Calculated properties

With rev-vdW-DF2, we obtain for SiMe3(OMe) adsorbed on bare CoSi2(111), ending in a Si-Co-Si trilayer (coverage 0.91 per nm², intact) a shortest adsorbate–surface O–Si distance of 2.05 Å.